crystal	functional	remark	result
GB diffusion of Ga in the Σ5 (310)[001] symmetric tilt GB of fcc Au	r2SCAN	this method missed its lab check	activation energy Q for diffusion parallel to [001], incl. any defect formation 0.54 eV; activation energy Q for diffusion parallel to [1-30], incl. any defect formation 0.68 eV; minimum activation energy over directions, referenced to bulk diffusion -0.09 eV; Qgb,min − Q_bulk + E_seg -0.65 eV
self-diffusion in bulk Mo	RPBE+D4	the same calculation in r2SCAN missed its lab check; its dispersion energy is unsure	activation energy for diffusion (including any defect formation energy) 4.55 eV
N diffusing along the Σ7 (321) grain boundary with symmetric tilt about [-111] in face-centred cubic Rh	r2SCAN	this method missed its lab check	activation energy Q for diffusion parallel to [-111], incl. any defect formation 0.74 eV; activation energy Q for diffusion parallel to [1-45], incl. any defect formation 0.87 eV; minimum activation energy over directions, referenced to bulk diffusion -0.49 eV; Qgb,min − Q_bulk + E_seg -1.44 eV
Co diffusion in bulk fcc Cu	RPBE	the same calculation in r2SCAN missed its lab check	activation energy for diffusion (including any defect formation energy) 1.84 eV